First-principles data

Compound, Space group, Method, G-modulus [GPa], E [GPa]
KPt2In2, I4/mmm, r2SCAN+rVV10, 20, 50